DFT results

Q: What does r²SCAN give for chlorine at the (101̄1)[12̄10] symmetric tilt grain boundary in hcp ruthenium (most stable interstitial site, one solute atom per 0.66 nm²) (remark: this method missed its lab check)?
A: The ΔE_seg (bulk Ru substitutional reference, negative = exothermic segregation) is 0.98 eV.